DFT results

hydroxylated α-Al2O3(0001) slab bearing 15.3 bridging OH per square nanometer of surface, gain peak (mostly the O-H stretch of hydrogen-bonded OH bonded to two Al) in the infrared difference spectrum (after less before, reacting groups only, field normal to the surface, 20 cm-1 line width) of the step O-SiMe3* + Al2Me6 → O-Al2Me5* + SiMe4 (earlier: SiMe3(NMe2) binds at O-H and loses NMe2 as HNMe2), in-plane cell area of 1.4 nm² by r2SCAN+rVV10 (remark: not checked against measurements; the product may have lower forms) -> infrared intensity per cell of a single line as high as the gain peak 180 km/mol
hydroxylated (101) face of α-cristobalite SiO2 with 4.9 OH nm⁻² present as single silanols, gain peak (mostly the C-H stretch of CH3 bonded to N) in the infrared difference spectrum (after less before, reacting groups only, field normal to the surface, 20 cm-1 line width) of the step La-O-H* + Hf(NMe2)4 → La-O-Hf(NMe2)3* + HNMe2 (earlier: LaCp3 binds at O-H and loses Cp as CpH, then H2O replaces the grafted group's Cp with OH, releasing CpH (twice)), in-plane cell area of 1.6 nm² by r2SCAN+rVV10 (remark: not checked against measurements; other bonds also changed, which the equation doesn't show; the product may have lower forms) -> infrared intensity per cell of a single line as high as the gain peak 89 km/mol